Simulation summary

OsSb2O6 [P-1] was studied in HSE06, where its calculated least direct gap equals 1.73 eV.
Pb3Mg2O8 [C2/m] was studied in HSEsol, where its calculated least direct gap equals 1.15 eV and its density equals 7.72 g/cm³.
Measurements on KSb (P21/c) find a band gap of 0.9 eV. Within HSE06, KSb [P2₁/c, #14] is found to have a calculated least direct gap of 1.25 eV.
SnLa₂O₅ [P2₁/c, #14] was studied in r²SCAN+rVV10, where its calculated least direct gap equals 2.96 eV.
AgAcO₂ [R3̄m, #166] was studied in HSE06, where its calculated least direct gap equals 4.17 eV.
Within HSE06, Th₉La₃Sb₁₃Te₃ [R3, #146] is found to have a calculated least direct gap of 0.49 eV and a calculated band gap with spin-orbit coupling of 0.21 eV.
Within HSE06, CaCs₂Te₂ [Ibam, #72] is found to have a calculated least direct gap of 3.36 eV.
Within r²SCAN+rVV10, TiPtF₇ [C2/c, #15] is found to have a calculated least direct gap of 1.56 eV.